Calculated properties

Ca$_{2}$Cd$_{2}$SbAsI$_{2}$ in Fmm2 | PBE+D3(BJ) | electron effective mass: 0.22 m₀
Cs$_{2}$SnI$_{4}$Cl$_{2}$ in I4/mmm | DFT-PBE | electron effective mass: 0.40 m₀